formula	theory	remark	result
52° asymmetrical (8̄ 3̄ 1)//(4 1 1) grain boundary of CuAl₂ (θ phase)	RPBE	not checked against measurements	grain boundary formation energy 0.49 J/m²
the Σ3 (111)[1-10] symmetric tilt grain boundary in bcc Nb	RPBE	the same calculation in r2SCAN missed its lab check; a lower structure of the clean boundary exists	σGB (grain boundary energy) 1.299 J/m²
the asymmetric 48.2° grain boundary (5 -7 1)/(-1 -1 1) (Σ15) in fluorite NiSi2	GGA-PBEsol	not checked against measurements	grain boundary formation energy 0.95 J/m²
(101̄5) symmetric tilt boundary about the [12̄10] axis in hexagonal close-packed Ru	RPBE	the same calculation in r2SCAN missed its lab check	σGB (grain boundary energy) 1.671 J/m²
Σ3 (110) twist grain boundary in diamond-cubic Si	HSE06	not checked against measurements	σGB (grain boundary energy) 0.718 J/m²
fcc Au Σ33(225)/[11̄0] symmetric tilt boundary	GGA-PBEsol	the same calculation in r2SCAN missed its lab check; a lower structure may exist; may depend on the cell's size	σGB (grain boundary energy) 0.342 J/m²
RuAl (CsCl structure) Σ3 (111̄)/(1̄1̄5)[11̄0] ATGB	r²SCAN	not checked against measurements	grain boundary formation energy 1.034 J/m²; excess volume per unit area 0.23 Å
the asymmetric 90° grain boundary (1 -1 0)/(0 0 -1) in D023 Al3Zr	RPBE	not checked against measurements	grain boundary formation energy 0.89 J/m²
asymmetric 26.5° grain boundary (7 -12 4)/(-13 -6 2) (Σ19) in CsCl-type NiAl	RPBE	not checked against measurements	grain boundary formation energy 0.86 J/m²
Σ5 (310)[001] symmetric tilt grain boundary in diamond-cubic Ge	HSE06	not checked against measurements	σGB (grain boundary energy) 0.332 J/m²
asymmetric Σ3 [11̄0] tilt grain boundary with (7 7 1̄1)/(5̄ 5̄ 13) boundary planes in fcc Ir	r²SCAN	this method missed its lab check	grain boundary formation energy 1.283 J/m²; excess volume per unit area 0.30 Å
Σ53 (720)[001] symmetric tilt grain boundary in fcc Rh	r²SCAN	this method missed its lab check	grain boundary formation energy 1.679 J/m²; excess volume per unit area 0.35 Å